Task: estimate the transition-state theory on r²SCAN+rVV10 with PBEsol's prefactor result for an isolated Rh adatom at an Ag-alloyed B-type step edge on Rh(111) (Ag in alternate edge sites) (remark: this method missed its lab check on barriers; the adatom is metastable, as it's lower once it enters or rearranges the surface; the slab's magnetism may be an artefact; the added element's arrangement is assumed).
Answer: ledge-diffusion hop rate per path along the step bottom at 25 °C 12 s⁻¹, ledge-diffusion hop rate per path along the step bottom at 100 °C 2100 s⁻¹, ledge-diffusion hop rate per path along the step bottom at 250 °C 810000 s⁻¹ and ledge-diffusion hop rate per path along the step bottom at 400 °C 2.2e+07 s⁻¹

Q: What does B2GP-PLYP-D3(BJ)//ωB97X-D3(BJ) give for electron-impact ion-pair formation from gas-phase NF2Br giving NF2⁺ and Br⁻ (remark: not checked against measurements)?
A: The 0 K thermochemical threshold energy is 9.33 eV.

Q: What does PBE0-D3(BJ) give for the gas-phase reaction Zr(MeCp)2Me(OMe) → Zr(MeCp)2(OMe) + Me (remark: not checked against measurements)?
A: The bond-breaking enthalpy at 298 K is 239.4 kJ/mol and the reaction entropy at 298 K and 1 bar is 168 J/(mol K).

Task: estimate the B2GP-PLYP-D3(BJ)//ωB97X-D3(BJ) result for the gas-phase dissociation GeMe(OMe) → GeMe + OCH3 (remark: not checked against measurements).
Answer: BDE(0 K) 3.92 eV

Task: estimate the hybrid DFT (HSE06) result for interstitial H near the interface of pseudomorphic Al0.5Ga0.5N on GaN(0001) (2.4 Å into the Al0.5Ga0.5N from interface 1, the Ga face, (0001), of GaN against Al0.5Ga0.5N, bonded to 1 N at charge +1, bonded to 2 Al + 1 Ga at charge -1) (remark: one site in one model; this method missed its lab check).
Answer: isotropic part of the 1H hyperfine tensor at the atom with the largest spin, charge state 0 1169.8 MHz

Task: estimate the r²SCAN ΔSCF on r²SCAN+rVV10 geometries result for an O atom (bonded to Mo, and to Ga of the surface; one of 2 alike) of intact adsorbed MoO2Cl2 on bare GaAs(110) (coverage 0.74 per nm²) (remark: its lab check passed, but had no case like this; less sure, as electrons probably drifted into a level that the hole pulls down).
Answer: O 1s BE (vs. E_vac of the adsorbate-free surface, one-point calibration to experiment) 536.03 eV

Q: What does ωB97M-V//ωB97X-D3(BJ) give for the gas-phase reaction NbH2⁻ → NbH + H⁻ (remark: not checked against measurements)?
A: The energy of dissociation at 0 K is 2.93 eV.

Task: estimate the DFT (r2SCAN) result for an O atom (bonded to 1 Ga and 2 Zn; 2.92 Å from the defect) at an O vacancy holding one H (charge -1; as H on metal; the missing O was bonded to 4 Zn; nearest metals Zn at 1.4 Å, Zn at 1.6 Å, Zn at 1.8 Å, Zn at 2.2 Å and Zn at 3.6 Å) in amorphous GaZnO_x (Ga/Zn = 1/5) (remark: not checked against measurements; a learned potential made the glass; metals trap two of the electrons, and in HSE06 such forms are almost never as stable as charge +1; without the cell's charged background, about 0.2 eV higher per unit of positive charge; with the core hole its sign may differ).
Answer: initial-state ΔBE(O 1s) vs. the O mean in the defect-free film -0.42 eV and initial-state O 1s core-level binding energy shift relative to the same atom in the defect-free structure -0.22 eV